According to HSE06//r2SCAN+rVV10, β-Si3N4(0001) (F: 6.0 nm⁻², NH: 6.0 nm⁻²) plus 5.3 adsorbed HF per nm² (1.50 nm² cell) (remark: a rebuilt layer, which a real surface needn't reach) has a vacuum level offset between the modified and unmodified surfaces (modified minus unmodified), referenced to the bulk-like region of the slab of -0.20 eV.
At the r2SCAN+rVV10 level, initially bare Si(100), with buckled dimers (p(2×2)), after adsorbing 6.8 HF per nm² (1.18 nm² cell) (remark: a rebuilt layer, which a real surface needn't reach; this method missed its lab check on level shifts) shows a vacuum level offset between the modified and unmodified surfaces (modified minus unmodified), referenced to the bulk-like region of the slab of 0.56 eV.
According to HSE06//r2SCAN+rVV10, HCl/a-HfO2 (coverage 5.0 nm⁻², clean starting surface) (1.20 nm² cell) (remark: a rebuilt layer, which a real surface needn't reach; one patch of a glass that a learned potential made) has a vacuum level offset between the modified and unmodified surfaces (modified minus unmodified), referenced to the bulk-like region of the slab of 0.31 eV.
At the RPBE//r2SCAN+rVV10 level, AlN(10-10), with one NH2 on each top Al and one H on each top N, after adsorbing 2.2 HCl per nm² (0.93 nm² cell) shows a vacuum level offset between the modified and unmodified surfaces (modified minus unmodified), referenced to the bulk-like region of the slab of 1.22 eV.
According to HSE06//r2SCAN+rVV10, rutile TiO2 with 1.7 substitutions per nm² (2 Cl for one O) on its originally clean (110) facet (1.15 nm² cell) (remark: a rebuilt layer, which a real surface needn't reach; sensitive to the slab's thickness) has a vacuum level offset between the modified and unmodified surfaces (modified minus unmodified), referenced to the bulk-like region of the slab of 0.74 eV.